When La on Hf's site next to Zr on Hf's site in HfO2 in Pca21 (charge 0, spin 1/2, about C1 symmetry) is calculated with r2SCAN on HSE06 geometries (remark: a lower, rearranged state exists; the electron may be partly the host's own), the spin population summed over all Hf atoms is -0.02 electrons, the spin population summed over all La atoms is 0.03 electrons, the spin population summed over all O atoms is 0.99 electrons and the spin population summed over all Zr atoms is 0.00 electrons.